Simulation summary

Q: What does r²SCAN+rVV10//rev-vdW-DF2 give for the reaction Ir(CH2CHCHCH2)(Cp)* → Ir(Cp)* + CH2CHCHCH2* on Ir(211) precovered with 7.7 NH per nm² (cell cross-section 1.82 nm^2) (remark: the same calculation in rev-vdW-DF2 missed its lab check on clean surfaces' barriers; the barrier may be too high, as the path starts above the reactants' lowest state)?
A: The activation barrier relative to the adsorbed reactant is 0.26 eV and the change in transition-state energy from the clean surface, with both energies relative to the gas is 2.72 eV.